DFT results

When adsorbed NH₂ on bare amorphous HfO₂ (coverage 0.84 per nm², intact) is calculated with r²SCAN+rVV10 (remark: not checked against measurements; one small patch, and a learned potential made the glass), the adsorbate binding energy Eb (more negative = stronger binding) is -1.80 eV.
When CH3 adsorbed on Si-terminated MnP-type RhSi(011) (axes b < a < c) precovered with 8.8 CH3 per nm² (1.58 nm² cell) is calculated with RPBE//rev-vdW-DF2 (remark: the same calculation in rev-vdW-DF2 missed its lab check on clean surfaces; the layer rearranges into a lower form than its reference; the search may have missed a lower arrangement of the layer), the adsorption energy ΔE_ads (exothermic negative) is -0.43 eV and the shift in adsorption energy vs. the clean surface (positive if weaker) is 1.82 eV.